First-principles data

Compound, Space group, System, Functional, ²⁷Al nuclear quadrupole coupling constant (NQCC) [MHz], N↑ − N↓ in the atom's Voronoi cell [electrons]
wurtzite aluminum nitride, "P6_3mc, No. 186", "Zn_Al–Zr_Al center, charge -1, spin 1/2, about Cs symmetry, nucleus: Al with 4 N at 1.87 to 1.88 Å, 2.95 Å from the atom with the most spin, mean of 2 alike", r2SCAN on HSE06 geometries, 2.56, 0.018
sapphire (alumina), -, "Rh_Al, charge +1, spin 1/2, about C1 symmetry, nucleus: Al with 6 O at 1.82 to 2.05 Å, 2.7 Å from the atom with the most spin", r2SCAN on HSE06 geometries, 6.23, 0.002